First-principles data

r2SCAN+rVV10 gives CuMg3SbF5 (space group P1) a formation energy of -2.9 eV per atom.

r2SCAN+U predicts that YCoMnF7 (space group Cc) has a formation energy of -3.4 eV per atom.